First-principles data

monoclinic HfO2, substitutional nickel impurity at the hafnium site (Ni_{Hf}), in its lowest form at each charge by HSE06 hybrid DFT (remark: the spin is unsure; the supercell may bias an open shell's anisotropy; not checked against measurements) => variation in defect formation energy with Fermi level at the top of the valence band, charge state -1, isotropic volume change of -1.5% -33 meV, variation in defect formation energy with Fermi level at the top of the valence band, charge state -1, isotropic volume change of +1.5% 49 meV, strain-induced shift in formation energy under -2% in-plane biaxial strain on (001), q = -1, EF = E_VBM -186 meV, strain-induced shift in formation energy under +2% in-plane biaxial strain on (001), q = -1, EF = E_VBM 94 meV, strain-induced shift in formation energy for charge state q = -1 with EF at the valence band maximum, uniaxial stress along [100], ε = -1% 17 meV, strain-induced shift in formation energy for charge state q = -1 with EF at the valence band maximum, uniaxial stress along [100], ε = +1% -21 meV